{"compound": "α-Al2O3", "space_group": "R-3c", "system": "vacancy on the Al sublattice complexed with a C dopant on an Al site, charge +2, spin 2, about C1 symmetry, nucleus: O with 4 Al at 1.87 to 1.99 Å, 6.24 Å from the atom with the most spin", "method": "DD-PBE0 on HSE06 geometries", "remark": "the ground state is unsure", "a_iso(¹⁷O) [MHz]": -7.26, "anisotropic ¹⁷O hyperfine coupling constant b (A∥ = a + 2b) [MHz]": -5.38, "¹⁷O nuclear quadrupole coupling e²Qq/h [MHz]": 3.14, "atomic spin population (Voronoi partitioning) [electrons]": 0.120}
{"compound": "monoclinic HfO2", "space_group": "P21/c", "system": "Cu dopant on a Hf site, charge -2, spin 1/2, about C1 symmetry, nucleus: O with 1 Cu at 1.91 Å and 2 Hf at 1.99 to 2.09 Å, 1.91 Å from the atom with the most spin", "method": "DD-PBE0 on HSE06 geometries", "a_iso(¹⁷O) [MHz]": -43.2, "anisotropic ¹⁷O hyperfine coupling constant b (A∥ = a + 2b) [MHz]": -10.8, "¹⁷O nuclear quadrupole coupling e²Qq/h [MHz]": -2.49, "atomic spin population (Voronoi partitioning) [electrons]": 0.060}
{"compound": "α-quartz SiO2", "space_group": "P3221", "system": "C dopant on a Si site complexed with an Al dopant on a Si site, charge +1, spin 1, about C1 symmetry, nucleus: O with 1 Si at 1.66 Å, with the most spin", "method": "r2SCAN on HSE06 geometries", "remark": "in a test radical the isotropic part was over 25% off the all-electron value", "a_iso(¹⁷O) [MHz]": -46.5, "anisotropic ¹⁷O hyperfine coupling constant b (A∥ = a + 2b) [MHz]": -66.1}
{"compound": "bixbyite In2O3", "space_group": "Ia-3", "system": "vacancy on the In sublattice complexed with a Mg dopant on an In site, charge 0, spin 1, on the In site with 6 O at a mean 2.18 Å and the In site with 6 O at a mean 2.19 Å, about C1 symmetry, nucleus: O with 1 O at 1.21 Å, 1.21 Å from the atom with the most spin", "method": "PBEsol on HSE06 geometries", "a_iso(¹⁷O) [MHz]": -17.9, "anisotropic ¹⁷O hyperfine coupling constant b (A∥ = a + 2b) [MHz]": 39.3, "¹⁷O nuclear quadrupole coupling e²Qq/h [MHz]": -9.34, "atomic spin population (Voronoi partitioning) [electrons]": 0.878}
{"compound": "ZnGaInO4", "space_group": "P2/m", "system": "vacancy on the In sublattice complexed with a N dopant on an O site, Ga and Zn ordered in rows, charge 0, spin 1, on the In site with 6 O at a mean 2.19 Å and the O site with 1 Ga and 3 In at a mean 2.15 Å, about C1 symmetry, nucleus: O with 2 Ga at 1.87 to 2.19 Å and 2 Zn at 1.95 to 1.97 Å, 3.06 Å from the atom with the most spin", "method": "r2SCAN on HSE06 geometries", "remark": "in a test radical the isotropic part was over 25% off the all-electron value", "a_iso(¹⁷O) [MHz]": -6.67, "anisotropic ¹⁷O hyperfine coupling constant b (A∥ = a + 2b) [MHz]": -2.04}
{"compound": "hafnon (HfSiO4)", "system": "Ge dopant on a Hf site, charge -1, spin 1/2, about C2v symmetry, nucleus: O with 1 Si at 1.62 Å, 1 Ge at 2.17 Å and 1 Hf at 2.18 Å, 2.17 Å from the atom with the most spin, mean of 2 alike", "method": "HSE06", "remark": "this charge is never the stable one", "a_iso(¹⁷O) [MHz]": -94.5, "anisotropic ¹⁷O hyperfine coupling constant b (A∥ = a + 2b) [MHz]": -12.4, "¹⁷O nuclear quadrupole coupling e²Qq/h [MHz]": 3.54, "electric field gradient asymmetry parameter": 0.85, "atomic spin population (Voronoi partitioning) [electrons]": 0.081, "s-projected spin magnetization within the atom's PAW sphere [electrons]": 0.011}
{"compound": "anatase (TiO2)", "system": "Cu dopant on a Ti site, charge +1, spin 2, about Cs symmetry, nucleus: O with 2 Ti at 1.92 Å and 1 Cu at 1.96 Å, 1.96 Å from the atom with the most spin", "method": "HSE06", "remark": "a lower, rearranged state exists", "a_iso(¹⁷O) [MHz]": -13.8, "anisotropic ¹⁷O hyperfine coupling constant b (A∥ = a + 2b) [MHz]": -9.73, "atomic spin population (Voronoi partitioning) [electrons]": 0.231, "s-projected spin magnetization within the atom's PAW sphere [electrons]": 0.008, "atomic p spin population ρ_p (PAW sphere) [electrons]": 0.197}
{"compound": "ordered Hf0.5Zr0.5O2", "space_group": "Pc", "system": "Ga dopant on a Hf site, polar orthorhombic phase, Hf and Zr in alternate (001) planes, charge +1, spin 1, about C1 symmetry, nucleus: O with 1 Ga at 1.95 Å and 2 Zr at 2.05 to 2.20 Å, 2.73 Å from the atom with the most spin", "method": "DD-PBE0 on HSE06 geometries", "remark": "a lower, rearranged state exists", "a_iso(¹⁷O) [MHz]": -2.69, "anisotropic ¹⁷O hyperfine coupling constant b (A∥ = a + 2b) [MHz]": -3.71, "¹⁷O nuclear quadrupole coupling e²Qq/h [MHz]": -3.10, "atomic spin population (Voronoi partitioning) [electrons]": 0.044}
{"compound": "ZnO", "system": "vacancy on the Zn sublattice complexed with a Sn dopant on a Zn site, charge +1, spin 1/2, about C1 symmetry, nucleus: O with 3 Zn at 2.00 to 2.01 Å, with the most spin", "method": "DD-PBE0 on HSE06 geometries", "a_iso(¹⁷O) [MHz]": -52.1, "anisotropic ¹⁷O hyperfine coupling constant b (A∥ = a + 2b) [MHz]": -125, "¹⁷O nuclear quadrupole coupling e²Qq/h [MHz]": -13.0, "atomic spin population (Voronoi partitioning) [electrons]": 0.849}
{"compound": "β-Ga2O3", "system": "vacancy on the O sublattice, charge +1, spin 1/2, on the O site with 3 Ga at a mean 1.91 Å, about Cs symmetry, nucleus: O with 3 Ga at 1.84 to 1.96 Å, 3.55 Å from the atom with the most spin, mean of 2 alike", "method": "PBEsol on HSE06 geometries", "remark": "this charge is never the stable one", "a_iso(¹⁷O) [MHz]": -14.0, "anisotropic ¹⁷O hyperfine coupling constant b (A∥ = a + 2b) [MHz]": -1.59, "¹⁷O nuclear quadrupole coupling e²Qq/h [MHz]": 5.67, "atomic spin population (Voronoi partitioning) [electrons]": 0.014}
{"compound": "monoclinic ZrO2", "system": "Zr interstitial, charge +3, spin 1/2, about C1 symmetry, nucleus: O with 4 Zr at 2.07 to 2.30 Å, 4.02 Å from the atom with the most spin", "method": "r2SCAN on HSE06 geometries", "remark": "in a test radical the isotropic part was over 25% off the all-electron value", "a_iso(¹⁷O) [MHz]": -1.88, "anisotropic ¹⁷O hyperfine coupling constant b (A∥ = a + 2b) [MHz]": -2.21}